Calculated properties

1. CsTiV2W8Si22N44 (Pm, no. 6), (010) face: r2SCAN E_surf 0.08 J m⁻²
2. SrCdB2O5 (C2/c, no. 15), (111) face: r2SCAN E_surf 0.81 J m⁻²
3. Hf2Tl2N (P-3m1, no. 164), (0001) face: r2SCAN E_surf 0.27 J m⁻²
4. wurtzite-derived MgGeN2, (100) face: r2SCAN E_surf 1.84 J m⁻²
5. CuBe2P2N5 (C2221, no. 20), (130) face: r2SCAN (remark: may be polar) E_surf 1.84 J m⁻²
6. ZnBe3Te4 (I-42m), (102) surface: r2SCAN+rVV10 E_surf 0.53 J m⁻²
7. ScTe2 (P-3m1, no. 164), (0001) face: rVV10 E_surf 0.24 J m⁻²
8. ZrGa2 (I41/amd, no. 141), (114) face: r2SCAN E_surf 1.46 J m⁻²
9. CoTe3 (Pnnm, no. 58), (100) face, without spin polarization: r2SCAN+rVV10 E_surf 0.56 J m⁻²
10. InAlS3 (P61), (20-21) surface: r2SCAN (remark: may be polar) E_surf 0.56 J m⁻²
11. Ag3TaS4 (P-43m), (110) surface: r2SCAN E_surf 0.43 J m⁻²
12. Mg24In2Te13Se13 (R3), (10-14) surface: r2SCAN E_surf 0.51 J m⁻²
13. LaCu2Si2 (I4/mmm, no. 139), (112) face: r2SCAN E_surf 1.36 J m⁻²
14. Lu7AgGe4O20 (P1, no. 1), (10-1) face: r2SCAN (remark: may be polar) E_surf 1.12 J m⁻²
15. NaNiGa2Ge (I4mm, no. 107), (001) face, without spin polarization: r2SCAN E_surf 0.87 J m⁻²
16. Ge2P2Se6 (P21/c, no. 14), (11-1) face: r2SCAN+D4 E_surf 0.22 J m⁻²
17. Ta3Ir4Al2Sb3 (P-42m, no. 111), (101) face: r2SCAN+rVV10 E_surf 2.13 J m⁻²
18. ScHfRe3Al (P63mc, no. 186), (10-12) face: PBEsol E_surf 2.77 J m⁻²
19. Mo2Se3S4 (C2, no. 5), (001) face: r2SCAN+rVV10 E_surf 0.14 J m⁻²
20. Mg16Cd7Sb2Te23 (P1, no. 1), (010) face: r2SCAN (remark: may be polar) E_surf 0.32 J m⁻²
21. Ca6GeO8 (Fm-3m, no. 225), (311) face: r2SCAN E_surf 1.31 J m⁻²
22. RhAsSe (P213, no. 198), (201) face: r2SCAN+rVV10 E_surf 1.65 J m⁻²
23. Zr4CAs (Cmc21), (131) surface: r2SCAN E_surf 1.65 J m⁻²
24. Y8AgIn7O24 (P-1, no. 2), (2-10) face: r2SCAN E_surf 1.15 J m⁻²
25. RhIr3P2 (I41md, no. 109), (110) face: r2SCAN E_surf 1.97 J m⁻²
26. CeZr6Sn16TcO48 (P3), (10-11) surface: r2SCAN E_surf 1.18 J m⁻²
27. Bi3SbSe4S4 (Cm, no. 8), (001) face: r2SCAN+rVV10 E_surf 0.23 J m⁻²
28. Hf2Zr2Hg2C3 (P-3m1, no. 164), (0001) face: r2SCAN E_surf 0.90 J m⁻²
29. Sc4ZrN5 (Immm, no. 71), (010) face: r2SCAN E_surf 1.44 J m⁻²
30. MgZr2O5 (C2/c, no. 15), (001) face: r2SCAN E_surf 1.16 J m⁻²
31. La3Mg3Ni2Ag (P-62m, no. 189), (11-21) face, without spin polarization: PBEsol E_surf 0.94 J m⁻²
32. Ba2Ga6Sn9Sb2 (F-43m), (110) surface: r2SCAN+rVV10 E_surf 0.73 J m⁻²